First-principles data

formula  system  functional  remark  ΔEf at -2% biaxial strain in the (001) plane, lowest-energy defect orientation, q = 0 [meV]  ΔEf at +2% biaxial strain in the (001) plane, lowest-energy defect orientation, q = 0 [meV]
c-Si  substitutional Ag next to H at an interstitial site, most stable geometry for each charge state  HSE06 hybrid DFT  the spin is unsure; it may have changed its form  43  -286